Sn₂Cu₃Ni₃ (R3m) | r²SCAN | density of states N(E) averaged over approximately EF ± 0.2 eV 0.434 states/eV per atom
AlCoMnSi (F4̄3m), -0.75% axial strain in the [111] direction | r²SCAN (remark: doubtful) | density of states N(E) averaged over approximately EF ± 0.2 eV 0.614 states/eV per atom
AlInAsSb (Pmm2) | HSE | theoretical band gap 0.54 eV
Pb₂Cs₂Cl₃Br₃ (Pmmm), +0.8% axial strain in the [010] direction | DFT-LDA | orientationally averaged effective hole mass (harmonic average) 0.153 m0
ordered InSe₀.₅S₀.₅ (P6̄m2) | PBE+D3(BJ) | orientationally averaged effective hole mass (harmonic average) 0.181 m0
LiIn₄F₅ (R3̄m) | GGA-PBEsol | ΔEf -1.75 eV per atom
ordered In₀.₅Sc₀.₅N (P3m1) | GGA-PBEsol | static relative permittivity 13.1
open-framework silicon (Si24) | spline MEAM (force field) | Debye characteristic temperature from elastic data 559.4 K; vs experiment: Si (diamond, Fd-3m): Debye temperature = 640 K (300 K)
NaCaO₂ (P4/mmm) | DFT-LDA | density of states N(E) averaged over approximately EF ± 0.2 eV 1.587 states/eV per atom | average vF 1.024 10⁵ m/s
Ga2AlN3 (P63mc) | GGA-PBEsol | ΔEf -1.07 eV per atom
MoVS₂Se₂ (P6̄m2) | GGA-PBE | density of states N(E) averaged over approximately EF ± 0.2 eV 0.184 states/eV per atom | DOS spin polarization near EF -9.73 % | maximum local spin moment 1.145 Bohr magnetons
ordered Sc₀.₅Al₀.₅N (P4/mmm), -1% axial strain in the [100] direction | RPBE | strain energy 1.396 meV/atom | σ (uniaxial, tension positive) -4.096 GPa